First-principles data

NaH4AsO5 in P2_1/m, monoclinic, Si(As) defect, 1 in 4; DD-RSH-CAM (remark: doubtful); computed largest energy gap near the Fermi level: 7.336 eV